Calculated properties

* tetragonal ordered Ba0.5Ca0.5TiO3 [I4mm, #107]: rigid-ion Morse (force field) (remark: doubtful: it relaxed to a cell whose proportions differ from the given one's by over 8%) incompressibility 168 GPa
* triclinic Sn3SeO6 [P-1, #2], +1.6% biaxial strain parallel to (001): rev-vdW-DF2 CBM effective mass 0.63 m_e
* rhombohedral Zn2HfGeO6 [R3, #146], at 4 gigapascals: rev-vdW-DF2 CBM effective mass 0.31 m_e
* Sn4GeSi7 [Pm], -3% biaxial strain in the (001) plane: PBEsol elastic strain energy 23.75 meV per atom, mean biaxial stress (tension positive) -5.235 GPa